{"compound": "SnGeBi4S8", "space_group": "C2/m", "method": "LDA", "remark": "without LO-TO splitting", "highest optical phonon frequency at Γ [cm^-1]": 266}
{"compound": "trigonal Sn2CGe", "space_group": "P3m1", "method": "PBE", "density of states N(E) averaged over approximately E_F ± 0.2 eV [states/eV per atom]": 0.224, "Fermi-surface average of v_F [10⁵ m/s]": 3.812}
{"compound": "B1 CdO", "method": "PBE", "remark": "doubtful", "density of states N(E) averaged over approximately E_F ± 0.2 eV [states/eV per atom]": 0.045}
{"compound": "orthorhombic TiOHCl", "space_group": "Pmm2", "system": "ε_biax = -1.6% in the (001) plane", "method": "PBEsol", "density of states N(E) averaged over approximately E_F ± 0.2 eV [states/eV per atom]": 0.404, "Fermi-surface average of v_F [10⁵ m/s]": 2.302, "spin polarisation in the vicinity of the Fermi level [%]": 1.92, "maximum atom-resolved spin moment [μ_B]": 0.679, "energy difference ΔE with respect to the unstrained lattice [meV per atom]": 3.782, "average in-plane stress (tensile positive) [GPa]": -3.212}
{"compound": "orthorhombic Hf2CoPt3Si4", "space_group": "C222", "method": "PBE", "ΔH_f [eV per atom]": -0.7}
{"compound": "monoclinic Pd2Ni2GeSi3", "space_group": "Pm", "method": "vdW-DF-cx", "remark": "doubtful: it includes the strain energy of another functional's geometry", "ΔH_f [eV per atom]": -0.5}
{"compound": "tetragonal NaCuCl2", "space_group": "P4/mmm", "method": "PW91", "calculated direct band gap [eV]": 1.250}
{"compound": "SnS", "space_group": "Pnma", "method": "GW (G₀W₀@PBE)", "remark": "doubtful: the k-points may have missed a band edge, or a crossing of bands", "calculated bandgap [eV]": 0.8, "lab value": "band gap 1.08 eV (orthorhombic, single crystal, 300 K, indirect, optical absorption)"}